Computed values

Formula  Space group  Case  Theory  Remark  Substitution energy [eV]
Tl2PdHgCl6  No. 12  substitutional lead impurity at the thallium site (PbTl), 1 in 6  DFT-PBEsol  -  0.20
InFeB2O6  No. 148  substitutional mercury impurity at the indium site (HgIn), 1 in 7  DFT (LDA)  not the ground state; doubtful: it includes the strain energy of another functional's geometry  4.44
Mn3CoSi4  No. 146  substitutional iridium impurity at the cobalt site (IrCo), 1 in 4  PET-OMat-S (machine-learned potential)  -  0.00
Mg5Al9  R-3m  Pb substituting for Al (site 1 of 3), 1 in 36  hybrid DFT (HSE06)  -  0.58
Ti2MoAl5  No. 123  substitutional zirconium impurity at the titanium site (ZrTi) (site 2 of 2), 1 in 8  DFT (r2SCAN)  -  0.17
Ta2WVS8  No. 156  substitutional arsenic impurity at the sulfur site (As_S) (site 6 of 8), 1 in 24  HSE06+D3(BJ)  doubtful: it includes the strain energy of another functional's geometry  2.25
RuAl2  Fddd  Be substituting for Al, 1 in 32  r2SCAN+rVV10+SOC  -  1.05
Sb4Te3  No. 166  substitutional chromium impurity at the antimony site (CrSb) (3-fold site), 1 in 16  DFT (r2SCAN)  -  0.90
chalcopyrite zinc tin arsenide  -  substitutional cobalt impurity at the tin site (CoSn), 1 in 10  DFT (r2SCAN)  doubtful: it includes the strain energy of another functional's geometry  1.62
Zr4FeNi  I422  Cu substituting for Ni, 1 in 4  r2SCAN-L  doubtful: it includes the strain energy of another functional's geometry  0.72
Sr2PtH4  No. 139  substitutional silver impurity at the platinum site (AgPt), 1 in 5  rev-vdW-DF2  doubtful: it includes the strain energy of another functional's geometry  1.50
Zr3Ir4  R-3  Pt substituting for Ir (14-fold site), 1 in 16  DFT-PBEsol  -  -0.62
CuIn5S4Se4  No. 111  substitutional antimony impurity at the selenium site (SbSe), 1 in 8  PET-MAD-S 1.6 (machine-learned potential)  -  1.71
hexagonal WSi2  P6222  Cd substituting for Si, 1 in 18  DFT (r2SCAN)  doubtful  2.10
Zr5In  P-62m  Mo substituting for Zr (next to 2 In and 10 Zr), 1 in 30  DFT (r2SCAN)  -  0.95
IrO2  P42/mnm  Re substituting for Ir, 1 in 8  vdW-DF2  doubtful: it includes the strain energy of another functional's geometry  -2.20
chalcopyrite-type CuPN2  -  substitutional tellurium impurity at the copper site (TeCu), 1 in 8  SevenNet-l3i5 (machine-learned potential)  doubtful  4.12
stannite-type copper zinc germanium selenide  -  substitutional aluminum impurity at the zinc site (AlZn), 1 in 4  DFT (r2SCAN)  -  0.08
Ca2Ru3O8  No. 1  substitutional antimony impurity at the ruthenium site (SbRu) (site 2 of 3), 1 in 6  DFT (r2SCAN)  doubtful  -1.74
Y2VIr3  No. 166  substitutional tungsten impurity at the vanadium site (W_V), 1 in 4  vdW-DF3-opt2  doubtful: it includes the strain energy of another functional's geometry  0.62
ZrPS  No. 12  substitutional selenium impurity at the sulfur site (SeS), 1 in 10  DFT (r2SCAN)  -  0.61
RbCu2Br3  Cmcm  I substituting for Br (4-fold site), 1 in 12  PET-OMat-S (machine-learned potential)  -  0.36
Zr4Co7Ge6  No. 229  substitutional tin impurity at the germanium site (SnGe), 1 in 12  r2SCAN+SOC  -  1.11
HfIrAl2  No. 63  substitutional nickel impurity at the iridium site (NiIr), 1 in 8  MACE-MPA-0 (machine-learned potential)  -  0.63
cubic Laves phase LaAl2  Fd-3m  In substituting for Al, 1 in 16  r2SCAN+D3(BJ)  -  -0.03
LuHCl  -  F substituting for H in a sheet, 1 in 8  SG4  -  -3.34
Cs3Ag2Cl3Br2  No. 69  substitutional selenium impurity at the chlorine site (SeCl) (next to 6 Cs), 1 in 9  DFT (LDA)  doubtful: it includes the strain energy of another functional's geometry  3.59
GeSb4S7  P-3m1  Al substituting for Ge, 1 in 4  rev-vdW-DF2  doubtful  -1.05
L21 Co2FeSi  -  substitutional antimony impurity at the silicon site (SbSi), 1 in 8  PET-OMat-S (machine-learned potential)  -  2.10
NbNi2Al  No. 194  substitutional cadmium impurity at the aluminum site (CdAl), 1 in 8  r2SCAN+SOC  -  1.98
Sc6CrTe2  No. 189  substitutional sulfur impurity at the tellurium site (STe), 1 in 6  hybrid DFT (HSE06)  -  -0.30
W2N3  P63/mmc  P substituting for N (3-fold site), 1 in 24  DFT (r2SCAN)  doubtful: it includes the strain energy of another functional's geometry  -0.08